First-principles data

barium aluminum oxide Ba₈Al₁₆O₃₁ (C2) by TASK → computed smallest vertical gap minus fundamental gap at the TASK level 0.02 eV
NaLi2In3Se3S3 (Cm) by TASK → computed smallest vertical gap minus fundamental gap at the TASK level 0.28 eV
LiNbO3-type ZnTiO3 (R3c) by TASK → computed smallest vertical gap minus fundamental gap at the TASK level 0.05 eV
Al2SiO5 (Cmcm) by TASK → computed smallest vertical gap minus fundamental gap at the TASK level 0.00 eV
rubidium sodium niobium selenide RbNaNb₂Se₄ (P6₃/mmc) by TASK → computed smallest vertical gap minus fundamental gap at the TASK level 0.22 eV
aluminum tin fluoride AlSnF₅ (P2₁/c) by TASK → computed smallest vertical gap minus fundamental gap at the TASK level 0.00 eV
Ba2ScGaO5 (Imma) by TASK → computed smallest vertical gap minus fundamental gap at the TASK level 0.00 eV
scandium indium sulfide ScIn₅S₉ (P6₃cm) by TASK → computed smallest vertical gap minus fundamental gap at the TASK level 0.13 eV
gallium aluminum arsenide GaAl₃As₄ (P6₃mc) by TASK → computed smallest vertical gap minus fundamental gap at the TASK level 0.00 eV
GaBP2 (I-42d) by TASK → computed smallest vertical gap minus fundamental gap at the TASK level 0.13 eV
Cd₅S₄Se (R3m) by TASK → computed smallest vertical gap minus fundamental gap at the TASK level 0.00 eV
MoS3 (Ama2) by TASK → computed smallest vertical gap minus fundamental gap at the TASK level 0.01 eV
HgPt₂S₂Se₂ (P2/m) by TASK → computed smallest vertical gap minus fundamental gap at the TASK level 0.29 eV
titanium tin oxide TiSn₂O₆ (P4₂/mnm) by TASK → computed smallest vertical gap minus fundamental gap at the TASK level 0.00 eV
cooperite (PtS) by TASK → computed smallest vertical gap minus fundamental gap at the TASK level 0.00 eV
CaO₆SiTe (P3̄1c) by TASK → computed smallest vertical gap minus fundamental gap at the TASK level 0.16 eV